DFT results

Q: What does TPSS give for TiTaNb2 (F-43m)?
A: The average volume per atom is 18 A^3/atom.

Task: estimate the PET-OMAD-S (machine-learned potential) result for Au5In (P4/mmm).
Answer: average volume per atom 18 A^3/atom

Task: estimate the DFT-LDA result for MgY2Co2 (Immm) (at 1.5 GPa).
Answer: average volume per atom 18 A^3/atom

Q: What does MACE-MPA-0 (machine-learned potential) give for NiAs-type magnesium selenide?
A: The average volume per atom is 21 A^3/atom.

Task: estimate the r2SCAN meta-GGA result for La2AlCd (Cmmm).
Answer: average volume per atom 29 A^3/atom

Q: What does HSE06 hybrid DFT give for CdZrGeO5 (C2/c)?
A: The average volume per atom is 14 A^3/atom.

Task: estimate the PET-OMat-S (machine-learned potential) result for CaCuO2 (P4/mmm) (-0.8% biaxial strain in the (110) plane).
Answer: average volume per atom 12 A^3/atom

Task: estimate the EAM (force field) result for Ag4Al3 (Immm) (-1% biaxial strain in the (001) plane) (remark: doubtful: it relaxed to a cell whose proportions differ from the given one's by over 8%).
Answer: average volume per atom 17 A^3/atom

Q: What does GGA-PBEsol give for In4GaAs4P (Imm2)?
A: The average volume per atom is 26 A^3/atom.

Task: estimate the GGA-PBEsol result for Cu3C (R-3c).
Answer: average volume per atom 11 A^3/atom

Q: What does HSE06 hybrid DFT give for Lu3NbN4 (Cmmm)?
A: The average volume per atom is 12 A^3/atom.

Q: What does PET-OMAD-S (machine-learned potential) give for Sc4GaN5 (Immm)?
A: The average volume per atom is 11 A^3/atom.

Q: What does GGA-PBEsol give for SrMg2P2 (P-3m1)?
A: The average volume per atom is 23 A^3/atom.

Q: What does r2SCAN+rVV10 give for LiAg2Si (Fm-3m)?
A: The average volume per atom is 15 A^3/atom.

Task: estimate the EAM (force field) result for D0a TiCu3.
Answer: average volume per atom 13 A^3/atom

Q: What does rVV10 give for AsPO2F6 (P-1) (at 4 GPa)?
A: The average volume per atom is 11 A^3/atom.